First-principles data

amorphous InGaZnO4, Zn atom (bonded to 5 O; to 6 O without the defect; 2.90 Å from the defect) at interstitial H (charge -1; as H on metal; nearest metals Zn at 1.7 Å, In at 2.1 Å, Zn at 2.9 Å, Ga at 3.0 Å and In at 3.2 Å) / DFT (r2SCAN) (remark: such values missed their lab check; a learned potential made the glass; usually not the lowest form at this charge; includes a lasting rearrangement of the glass) / quadrupole coupling C_Q of ⁶⁷Zn 19.0 MHz / field-gradient asymmetry η 0.58